DFT results

- hydroxylated α-cristobalite SiO2(101) (single silanols, 4.9 OH/nm²), reaction O-H* + SiH3Cl → O-SiH3* + HCl (first ligand exchange), 1.63 nm² cell: HSE06-D3(BJ)//r2SCAN+rVV10 calculated E_gap (thin slab, incl. surface states, before reaction) 7.75 eV, ε_HOMO of the starting slab relative to the vacuum level -9.19 eV, E_LUMO − E_vac of the slab before reaction -1.44 eV, calculated thin-slab band gap with surface states for the activated complex 6.35 eV, calculated thin-slab band gap including surface states after the reaction and removal of any gaseous product 7.55 eV, vacuum-aligned highest occupied eigenvalue of the slab in the final state without any gas-phase product -8.88 eV